HISS run on Zn2GaGe (R3m) finished: theoretical bandgap energy = 0.0 eV
PBE0 run on CrBa2SbO6 (Fm-3m), +1.5% isotropic strain within the (111) plane finished: theoretical bandgap energy = 3.4 eV
HSE06 run on RbHS (I4/m), on the lattice of CsHS finished: theoretical bandgap energy = 4.0 eV
HSE06 run on SnAlAu2Sr (Imm2) finished: theoretical bandgap energy = 0.0 eV